- corundum (Al2O3), O-site vacancy adjacent to C replacing Al, charge 0, spin 1/2, about C1 symmetry, nucleus: Al with 6 O at 1.82 to 2.01 Å, 2.9 Å from the atom with the most spin: r2SCAN on HSE06 geometries (remark: this charge is never the stable one; the isotropic part lacks core polarization) a_iso(²⁷Al) 15.6 MHz, axial hyperfine coupling constant b of ²⁷Al with A∥ = a + 2b 1.66 MHz
- wurtzite AlN (space group P63mc), vacancy of Al next to interstitial H, charge 0, spin 1, about Cs symmetry, nucleus: Al with 4 N at 1.84 to 1.92 Å, 4.55 Å from the atom with the most spin: r2SCAN on HSE06 geometries (remark: the isotropic part lacks core polarization) a_iso(²⁷Al) -5.46 MHz, axial hyperfine coupling constant b of ²⁷Al with A∥ = a + 2b 0.54 MHz